baddeleyite (ZrO2), substitutional iron on the zirconium site (Fe_Zr), charge +1, spin 5/2, about C1 symmetry, nucleus: Fe with 6 O at 1.80 to 2.22 Å, part of the defect and with the most spin
functional: HSE
remark: transition-metal guests' couplings missed their lab check; the orbital term is left out, and may be large
⁵⁷Fe hyperfine coupling constant A1 (principal values A1, A2, A3 in order of increasing magnitude): -5.47 MHz
principal value of A(⁵⁷Fe) with the middle absolute value: -12.6 MHz
⁵⁷Fe HFC tensor eigenvalue of greatest magnitude: -13.3 MHz
core spin-polarisation part of the isotropic HFCC a_iso of ⁵⁷Fe: -25.3 MHz

4H-SiC (P6_3mc), substitutional oxygen on the carbon site neighboring substitutional germanium on the silicon site (O_C–Ge_Si), 4H polytype, charge 0, on the Si site with 4 C at 1.89 to 1.90 Å and the C site with 4 Si at 1.89 Å, atom: Ge with 3 C at 1.96 to 2.07 Å and 1 O at 2.45 Å, part of the defect
functional: HSE06 ΔSCF on r2SCAN geometries
remark: such values missed their lab check
Ge 2p XPS chemical shift vs. Ge on the Si site (q = 0): -0.63 eV

Sn(NMe2)4 adsorbed on amorphous HfO2 with 6.7 OH per nm², coverage 0.84 per nm², intact
functional: r2SCAN+rVV10
remark: one small patch, and a learned potential made the glass; at best metastable, as a reacted form is lower in r2SCAN+rVV10; a bond of the surface opens
shortest interfacial N-Hf bond, adsorbate N to substrate Hf: 2.39 Å
shortest interfacial Sn-O bond, adsorbate Sn to substrate O: 2.13 Å
shortest H-bond distance r(H···N), surface O-H donor: 1.53 Å
maximum change in Sn–N bond length upon adsorption: 0.165 Å
maximum change in C–N bond length upon adsorption: 0.022 Å

C diffusion along the Σ3(111)[1-10] symmetric tilt GB in fcc Rh
functional: GGA-PBEsol
remark: the same calculation in r2SCAN missed its lab check
activation energy for migration of interstitial C along [1-10]: 1.58 eV
activation energy for migration of interstitial C along [11-2]: 1.58 eV

amorphous InGaZnO4, Zn atom (neighbours O at 1.86, 2.07 and 2.10 Å; H at 1.59 Å; nearest metal Ga at 2.72 Å; 1.59 Å from the defect) at interstitial H (charge -1; as H on metal; nearest metals Zn at 1.6 Å, Zn at 1.7 Å, Ga at 2.5 Å, Ga at 2.8 Å and In at 3.5 Å)
functional: LAK on r2SCAN geometries
remark: such values missed their lab check; a learned potential made the glass; usually not the lowest form at this charge; includes a lasting rearrangement of the glass
QCC C_Q for Zn-67: -32.0 MHz
EFG asymmetry parameter η: 0.85

wurtzite Al0.75Sc0.25N:Mg (12.5% of cation sites) with compensating N vacancies (4.17% of N sites), stress-free, one quasi-random Al30Sc12Mg6N46 cell
functional: HSE06 on r2SCAN+rVV10 geometries
remark: this method missed its lab check
calculated band gap (counting any defect levels): 2.37 eV

gas-phase dissociative electron attachment e⁻ + TeH(NMe2) → Te(NMe2) + H⁻
functional: ωB97M-V//ωB97X-D3(BJ)
remark: not checked against measurements
thermochemical threshold Eth(0 K): 1.76 eV

the gas-phase dissociative electron attachment e⁻ + VOCl2 → VCl2⁻ + O
functional: r2SCAN-D4//ωB97X-D3(BJ)
remark: not checked against measurements
thermochemical threshold Eth(0 K): 4.67 eV